Simulation summary

* monoclinic hafnium(IV) oxide, substitutional La impurity at the Hf site neighboring a substitutional La impurity at the Hf site: HSE06 hybrid DFT (remark: the host may rearrange around La_Hf–La_Hf(0)) metastable acceptor level (0/−1) above E_v 1.42 eV, metastable acceptor level (0/−1) below E_c 4.27 eV